Computed values

Calculations on Pd incorporated on the Cd sublattice (Pd_Cd) in cubic CdS (F-43m) with HSE06 yield a distance between Pd and its nearest neighbor S in the +2 charge state of 2.22 Å, a displacement of Pd from the lattice site in charge state +2 of 1.26 Å, a distance between Pd and its nearest neighbor S in the +1 charge state of 2.40 Å, a displacement of Pd from the lattice site in charge state +1 of 0.03 Å, a distance between Pd and its nearest neighbor S in the -1 charge state of 2.44 Å and a displacement of Pd from the lattice site in charge state -1 of 0.02 Å.